First-principles data

We ran collision-limit rate theory on PBE0-D3(BJ)//ωB97X-D3(BJ) on the gas-phase reaction AlF3 + N2H4 → Al(NH2NH)F2 + HF (remark: the same calculation in ωB97M-V missed its lab check on rates; no saddle was found, and the real rate may be far lower; the pair may be trapped as a complex) and found that its upper limit to log₁₀ k at 100 °C (high-pressure limit, k in cm³ molecule⁻¹ s⁻¹) is -18.3, its upper limit to log₁₀ k at 200 °C (high-pressure limit, k in cm³ molecule⁻¹ s⁻¹) is -16.4, its upper limit to log₁₀ k at 300 °C (high-pressure limit, k in cm³ molecule⁻¹ s⁻¹) is -15.1 and its upper limit to log₁₀ k at 400 °C (high-pressure limit, k in cm³ molecule⁻¹ s⁻¹) is -14.2.